Simulation summary

| Formula | Case | Theory | Remark | Result |
|---|---|---|---|---|
| Ga-Zn-O in the amorphous phase (Ga:Zn at. ratio 2:1) | Zn atom (bonded to 3 O; 3.04 Å from the defect) at interstitial H (charge +1; as a hydroxyl; nearest metals Ga at 2.3 Å, Ga at 2.4 Å, Ga at 2.6 Å, Zn at 2.6 Å and Zn at 3.0 Å) | HSE06 on r²SCAN geometries | such values missed their lab check; a learned potential made the glass | quadrupole coupling C_Q of ⁶⁷Zn 48.7 MHz |
| bare Pd(111) slab | F atom (in F2N; bonded to N; one of 2 alike) of reacted NF3 (split into F2N (on Pd) and F (on Pd)), 0.95 nm⁻² coverage | RPBE ΔSCF on r²SCAN+rVV10 geometries | not checked against measurements; other products may be lower | core-level F 1s binding-energy shift (relative to F bonded to N in gaseous NF3, after adding the adsorbate-free surface's work function) -4.70 eV |
| Be_Ru in a-Ru37Ta37N26 | unweighted average over sites | RPBE on r²SCAN geometries | not checked against measurements; a learned potential made the glass; only 2 sites gave a value; sites were chosen for an easy hop of the host's atom | barrier to hop into a neighbouring Ru vacancy 0.91 eV |
| hydroxylated monoclinic HfO2(-111) surface (2.3 terminal OH/nm², 2.3 bridging OH/nm²) | surface Hf atom (bonded to 6 O, and to N of the adsorbate; 1.8 Å below the adsorbate-free surface's top heavy atom) beside intact adsorbed HNEtMe, 0.76 nm⁻² coverage | PBEsol ΔSCF on r²SCAN+rVV10 geometries | its lab check passed, but had no case like this; less sure for a transition metal in a compound | core-level Hf 4f7/2 binding-energy shift (relative to the substrate's own line) 0.13 eV |